Computed values

Within r²SCAN, Sc3InZn2N2 (Amm2) is found to have a formation energy per atom of -0.97 eV/atom. orthorhombic sodium ozonide (Imm2) was studied in LDA (remark: doubtful: it includes the strain energy of another functional's geometry), where its formation energy per atom equals -0.77 eV/atom. Cs3ReO4 (I-42m) was studied in r²SCAN, where its formation energy per atom equals -1.79 eV/atom. Sr4Nb3SbO14 (Cm) was studied in SOGGA11 (remark: doubtful: it includes the strain energy of another functional's geometry), where its formation energy per atom equals -2.36 eV/atom. Ta3As (I-4) was studied in GAM (remark: doubtful: it includes the strain energy of another functional's geometry), where its formation energy per atom equals -0.28 eV/atom. Within HSE06, Pb8Bi4I3Br (R-3m) (remark: doubtful: it includes the strain energy of another functional's geometry) is found to have a formation energy per atom of -0.29 eV/atom. Within r²SCAN, La6Hf2Sc (Immm) is found to have a formation energy per atom of 0.18 eV/atom. YPt2Si (Pnma) was studied in HSE06 (remark: doubtful: it includes the strain energy of another functional's geometry), where its formation energy per atom equals -1.35 eV/atom. CsKRb2Ca4As4 (I4mm) was studied in HSE06, where its formation energy per atom equals -0.95 eV/atom. Within PBEsol, monoclinic Ge<sub>2</sub>Mg<sub>2</sub>SeS<sub>2</sub>Te (Cm) is found to have a formation energy per atom of -0.70 eV/atom. Within SevenNet-l3i5 (machine-learned potential), monoclinic Au<sub>4</sub>Ag<sub>3</sub>CdIn (Cm) is found to have a formation energy per atom of -0.13 eV/atom. Within r²SCAN+D3(BJ)-ATM+SOC, orthorhombic Lu<sub>2</sub>S<sub>2</sub>Te (Immm) (remark: doubtful: it includes the strain energy of another functional's geometry) is found to have a formation energy per atom of -2.12 eV/atom.